Computed values

crystal, space group, system, method, remark, result, measured
MnAu2Ga, Fm-3m, "(110) surface, 4.5 Å film", HSE06 hybrid DFT, -, computed band gap Eg 0.0 eV, -
(11-20)-oriented rhombohedral Ba4N2HBr surface, R-3m, 8.0 Å thick film, TM, -, E_vac − E_VBM 2.3 eV, -
monoclinic CsKZnSn, P2_1/m, "tin-site silicon, 1-in-8 replacement", HISS+SOC, -, computed widest gap in the density of states around EF 0.665 eV; computed HOMO-LUMO gap 0.665 eV, -
rhombohedral Be3Nb, R-3m, "niobium-site tungsten (16-fold site), 1-in-12 replacement", r2SCAN meta-GGA, -, lattice parameter a 4.546 Å; unit-cell parameter c 20.98 Å; average nearest-neighbor distance at the 16-coordinate dopant site 2.665 Å; lattice volume change on a per-atom basis -0.816 %, -
triclinic Mn2As2Se5S3, P1, -, rev-vdW-DF2, -, "near-Fermi-level density of states (DOS, window half-width ≈ 0.4 eV) 0.369 states/eV per atom; spin polarisation near the Fermi level -3.49 %; maximum site-projected spin moment 2.590 μ_B; alloy formation enthalpy from the C2/m parent compounds MnAsSe4 and MnAsS4 7.970 meV/atom", -
orthorhombic K2LiSb, Cmcm, "neutral potassium monovacancy, cell size N_atoms = 32", r2SCAN+rVV10, "doubtful: the moment doesn't fit the electron count, so bands are partly filled on this k-mesh", computed widest gap in the density of states around EF 1.185 eV; computed HOMO-LUMO gap 0.000 eV, -
Sc5Si3, P63/mcm, "Sn substituting for Sc (15-fold site), 1 in 20", r2SCAN+SOC, -, "near-Fermi-level density of states (DOS, window half-width ≈ 0.4 eV) 0.581 states/eV per atom", -
monoclinic PdAu2Cu2Zn2, C2/m, -, r2SCAN meta-GGA, -, lattice parameter a 8.537 Å; unit cell dimension b 3.723 Å; unit-cell parameter c 6.400 Å, -
tetragonal Cd3Se2Te, I-4m2, -, Stillinger-Weber (force field), -, modulus of rigidity (Hill average) 25.98 GPa; Young's modulus (Voigt–Reuss–Hill average) 66.20 GPa; single-crystal elastic constant C11 83.40 GPa; single-crystal elastic constant C12 26.17 GPa; single-crystal elastic constant C13 35.61 GPa; single-crystal elastic constant C33 78.00 GPa, -
(010)-oriented monoclinic Sr2FeTaO6 surface, P2_1/c, 8.4 Å thick film, r2SCAN meta-GGA, not the ground state, E_surf 1.3 J/m2, -
trigonal MnS2O6F2 (manganese(II) fluorosulfate), P-3, -, DFT-LDA, -, computed widest gap in the density of states around EF 2.867 eV; computed HOMO-LUMO gap 2.867 eV, -
monoclinic WMoS4, Pc, "two-dimensional structure, 1L nanosheet", MS-PBEl, -, E_vac − E_VBM 5.8 eV, -
VIrGa, P-62m, "(10-10) surface, 6.2 Å film", GGA-PBEsol, -, E_surf 2.6 J/m2, -
monoclinic Ag2CrGaO4, C2/m, "neutral oxygen monovacancy (next to 1 Ag and 3 Ga), cell size N_atoms = 32", r2SCAN meta-GGA, -, total spin moment ms of the cell 0.000 μ_B; maximum site-projected spin moment 2.540 μ_B, -
orthorhombic La5GeSi2, Fmmm, "neutral antisite silicon on the germanium sublattice, relative to the pure elements, supercell of 32 atoms", GGA-PBEsol, -, formation enthalpy 0.3 eV, -
orthorhombic AgInTe2 (silver indium telluride), Pna2_1, "(010) slab, 13.6 Å thick film", r2SCAN+D3(BJ)-ATM, -, EA 4.0 eV, -
(110)-oriented tetragonal MgSc3Pd2 surface, P4/mmm, 7.1 Å thick film, r2SCAN meta-GGA, -, E_surf 1.2 J/m2, -
orthorhombic Zr3GaO, Cmcm, -, r2SCAN meta-GGA, -, "near-Fermi-level density of states (DOS, window half-width ≈ 0.4 eV) 0.519 states/eV per atom", -
(110)-oriented tetragonal CdHgTe2 surface, I-42d, 11.5 Å thick film, BLYP, -, computed band gap Eg 0.9 eV, -
BaTiO3, C2221, -, HSE06 hybrid DFT, -, computed widest gap in the density of states around EF 3.609 eV; computed HOMO-LUMO gap 3.609 eV, "BaTiO3 (perovskite, P4mm): band gap 3.3 eV (approximate)"
Ti2S3, P-31c, "neutral S interstitial, 40-atom cell", GFN1-xTB (tight binding), -, "near-Fermi-level density of states (DOS, window half-width ≈ 0.4 eV) 2.273 states/eV per atom", -
tetragonal Ta4NbC5, I4/m, -, SevenNet-l3i5 (machine-learned potential), -, lowest zone-centre optic mode frequency (negative when imaginary) 91.34 cm-1, -
monoclinic Zr3Ta5C8, Cm, "neutral tantalum monovacancy (site 4 of 5), relative to the pure elements, supercell of 48 atoms", PET-OMat-S (machine-learned potential), -, formation enthalpy 5.3 eV, -
rhombohedral HfZrVS6, R3, -, DFT-LDA, -, "near-Fermi-level density of states (DOS, window half-width ≈ 0.2 eV) 0.539 states/eV per atom; spin polarisation near the Fermi level 95.43 %; maximum site-projected spin moment 0.954 μ_B", -